Simulation summary

Compound, Space group, Case, Theory, Remark, Result
hexagonal La2O3, P-3m1, "Zr migration by the interstitial mechanism, path: the lowest for long-range travel within one plane, charge +2", r2SCAN meta-GGA, not checked against measurements, barrier height for migration 2.15 eV
amorphous oxide of Ga and Zn in the atomic ratio 1:5, -, "Zn atom (bonded to 4 O; 3.15 Å from the defect) at an O vacancy (charge 0; the missing O was bonded to 1 Ga and 3 Zn; nearest metals Ga at 1.5 Å, Zn at 1.6 Å, Zn at 2.7 Å, Zn at 2.8 Å and Zn at 3.1 Å)", LAK on r²SCAN geometries, such values missed their lab check; a learned potential made the glass, ⁶⁷Zn C_Q -7.8 MHz
bulk Y2O3, Ia-3, etch reaction 1/2 Y2O3(s) + 3 HCl(g) + N2H4(g) → YCl3(N2H4)(g) + 1.5 H2O(g), ωB97M-V//r²SCAN+rVV10, only r2SCAN+rVV10 has a lab check's verdict, energy change of the overall reaction per etched atom -0.22 eV
aqueous [Sn(HSO4)(H2O)4]⁺ ion, -, "roughly square pyramidal, singlet, ligand bound by 1 sulfuryl O, protonated at sulfuryl O; ligand, in any protonation state: sulfate", B3LYP-D4/C-PCM with no outer waters, -, d(Sn–O_sulfuryl) 2.490 Å; min. Sn–water bond length 2.360 Å; longest Sn–water bond distance 2.681 Å